A Si-on-Pb substitution in orthorhombic PbZrO3 (Wyckoff site 4g, coordinated by 4 O atoms, average bond length 2.50 Å) was studied in r2SCAN, where its shortest Si–O bond length, q = +2 equals 1.65 Å, its Δr(Si) from the lattice site, q = +2 equals 0.76 Å, its shortest Si–O bond length, q = 0 equals 1.76 Å, its Δr(Si) from the lattice site, q = 0 equals 0.63 Å, its shortest Si–O bond length, q = -2 equals 1.75 Å and its Δr(Si) from the lattice site, q = -2 equals 0.66 Å.